DFT results

PET-OMat-S (machine-learned potential) gives TiW₃N₂ (Imm2) (remark: without LO-TO splitting) a top optical phonon of 564 cm-1.